Computed values

Al segregated to the coincidence interface between Ir(111) and TiN(001), 1 solute per 1.02 nm², 16:11 surface unit cell match, twist angle 4.3°, TiN strain 3.6% and 0.3%
functional: RPBE
remark: not checked against measurements; an idealized interface, with no sites tried inside the TiN
minimum segregation energy over all sites, relative to a substitutional site in bulk Ir (negative if bound): -0.19 eV

chlorine at the coincidence-lattice interface of iridium (111) with the nitrogen-terminated (0001) face of WC-type TaN, 1 solute per 1.02 nm², 16:13 surface unit cell match, twist angle 13.9°, TaN strain 2.7% and 2.7%
functional: PBEsol
remark: not checked against measurements; an idealized interface, with no sites tried inside the TaN
minimum segregation energy over all sites, relative to a substitutional site in bulk Ir (negative if bound): -3.64 eV

Cr at the coincidence interface of Ir(111) with O-terminated α-quartz SiO2(0001), one solute atom per 0.83 nm², matched at 13:4 surface cells, rotated by 13.9°, SiO2 strained by -0.4% and -0.4%
functional: r2SCAN
remark: not checked against measurements; an idealized interface, with no sites tried inside the SiO2; the partner has distorted
minimum segregation energy over all sites, relative to a substitutional site in bulk Ir (negative if bound): -1.91 eV

nickel at the coincidence-lattice interface of iridium (111) with the aluminum-terminated (0001) face of α-phase Al$_2$O$_3$, solute on the most compressed Ir site, one per 0.77 nm², 3:1 cell match, 30° rotation, Al$_2$O$_3$ strain -1.1% and -1.1%
functional: r2SCAN
remark: not checked against measurements; an idealized interface, with no sites tried inside the Al2O3; the cell's two interfaces act on each other across the thin layer
E$_{seg}$ vs. substitutional solute in bulk Ir (E$_{seg}$ < 0: segregation favored): -0.32 eV